Computed values

## Fe3GeO6 (R3, No. 146)
r2SCAN+rVV10 results
formation energy: -1.7 eV per atom

## MnB4 (P21/c)
PBE results
formation energy: -0.3 eV per atom